H interstitial close to the Si(001)/SiO2 interface, 0.5 Å into the Si from interface 1, bonded to 1 O at charge +1, bonded to 1 Si at charge -1, Fermi level at the VBM of Si, against H2 molecules | DFT-HSE06 (remark: one site in one model; its depth differs with its charge; not checked against measurements) | formation energy (charge +1): 0.71 eV | formation energy (charge -1): 2.21 eV